Simulation summary

With r²SCAN+U, we obtain for Li2CrV(P2O7)2 in P1 a mean spins with what they induce (Cr) of 3 μB and a mean spins with what they induce (V) of 2 μB. Calculations on Sr4Cu3Zn in Pmm2 with r²SCAN yield an interband ε2 (3 eV) of 4.1 and an interband ε2 (5 eV) of 2.1. Calculations on UPu6O12 in R-3 with r²SCAN+U yield a magnetic moment of 1.58 μB/atom. Calculations on Ca2LaAg2 in P4/mbm with r²SCAN yield a field gradient Vzz (Ca) of 1.67 ×10²¹ V/m², a field gradient's asymmetry (Ca) of 0.74, a quadrupole coupling size (Ca) of 1.65 MHz, a highest NQR line (Ca) of 0.333 MHz, a field gradient Vzz (La) of 3.12 ×10²¹ V/m² and a field gradient's asymmetry (La) of 0.00. With r²SCAN, we obtain for Sc3Mg2Hf2 in Cmmm an interband ε2 (3 eV) of 13 and an interband ε2 (5 eV) of 6.3. With r²SCAN, we obtain for SrIrZnGa in R3m a unscreened plasma energy of free electrons of 4.84 eV, a least unscreened plasma energy over polarisations of 2.35 eV, a lowest plasmon of 12.29 eV, a plasmonic quality −ε1/ε2 at 633 nm of 0.76, a sunlight absorbed by an opaque piece of 42 % and a daylight through a 10 nm film of 39 %. With r²SCAN+rVV10, we obtain for Na3Pb2USe6 in C2/m a formation energy of -1.19 eV/atom. Calculations on BaCaAu2Ge2 in P-3m1 with r²SCAN yield a unscreened plasma energy of free electrons of 3.47 eV, a least unscreened plasma energy over polarisations of 3.07 eV, a lowest plasmon of 11.68 eV, a sunlight absorbed by an opaque piece of 52 %, a daylight through a 10 nm film of 28 % and a width of hyperbolic range of 0.00 eV. Calculations on Hf3CSe3 in P2_1/m with r²SCAN yield a field gradient Vzz (C) of -0.34 ×10²¹ V/m² and a field gradient's asymmetry (C) of 0.07. With r²SCAN+U, we obtain for Ag3CrBr2F6 in P-1 a mean Bader charge (Ag) of 0.78 e, a mean Bader charge (Cr) of 2.28 e, a mean Bader charge (Br) of -0.29 e and a mean Bader charge (F) of -0.68 e. Calculations on Sr4Bi2N in I4/mmm with r²SCAN+rVV10 yield a colour CIELAB (L*) of 53, a colour CIELAB (a*) of -2, a colour CIELAB (b*) of -13 and a colour CIELAB (C*) of 13. With r²SCAN, we obtain for MoPd8Pt2 in P-1 a states at the Fermi level of 0.83 per eV per atom.